Computed values

HSE06 predicts that Ga on Zr's site next to Ge on Zr's site in monoclinic ZrO2 in P21/c (charge 0, spin 1/2, about C1 symmetry, nucleus: Zr with 7 O at 2.04 to 2.37 Å, 4.83 Å from the atom with the most spin) (remark: a lower, rearranged state exists; the isotropic part is numerically unsure by about 3 MHz; the isotropic part lacks core polarization) has an isotropic component of the ⁹¹Zr hyperfine tensor of -1.13 MHz.